DFT results

Within transition-state theory on optB88-vdW//r2SCAN+rVV10, the reaction Ru(tmm)(CO)3 → Ru(tmm)(CO)2* + CO (Ru(tmm)(CO)3 = tricarbonyl(trimethylenemethane)ruthenium) at a full inhibitor layer of aniline (bound by aniline → C6H6N* + H*; 1.7 per nm²) on unpassivated a-HfO2 slab without adsorbates (10 Pa gas pressure, 1.19 nm² cell) (remark: not checked against measurements; an unconfirmed saddle; one patch of a glass that a learned potential made; with estimated vibrations) is found to have a Arrhenius activation energy of the reaction from the adsorbed state (250 °C) of 1.85 eV, a log10 of the rate constant of the reaction from the adsorbed state in s⁻¹ (250 °C) of -5.2, a log10 of the reverse rate constant in s⁻¹ (250 °C) of 7.1 and a log10 of the reaction probability per collision (250 °C) of -14.9.